We ran HSE06 + SOC on electrons in CaMgP2Se6 [R3] and found that its maximum power factor per unit relaxation time (PF/τ) at 300 K is 17 ×10¹⁰ W/(m K² s), its maximum power factor per unit relaxation time (PF/τ) at 600 K is 32 ×10¹⁰ W/(m K² s) and its maximum power factor per unit relaxation time (PF/τ) at 900 K is 43 ×10¹⁰ W/(m K² s). When Nb2Ru3Ge2 [R3m] is calculated with HSE06 + SOC, the electrical conductivity per relaxation time σ/τ of the undoped material at 600 K is 0.011 ×10¹⁸ per Ω m s and the electrical conductivity per relaxation time σ/τ of the undoped material at 900 K is 0.19 ×10¹⁸ per Ω m s. We ran r2SCAN on barium pyroselenite [P2_1/c, #14] and found that its phonon frequency ω of the mode with the highest Raman intensity is 864 cm^-1, its strongest Raman peak area as % of total spectral area is 20, its differential Raman cross section per unit volume of the strongest line is 240 ×10⁻⁹ per cm per sr, its Raman efficiency summed over all modes is 1200 ×10⁻⁹ per cm per sr and its Tr(ε∞)/3 is 3.33. We ran r2SCAN+rVV10 on BaAgBiSe3 [P21/m] (at 300 K) and found that its frequency below which phonons contribute 50% of κL in 100 nm grains is 29 cm^-1 and its frequency below which phonons contribute 90% of κL in 100 nm grains is 90 cm^-1.